DFT results

monoclinic Be2Si2As3P (C2); HSE06 hybrid DFT; calculated band gap E_g 1.60 eV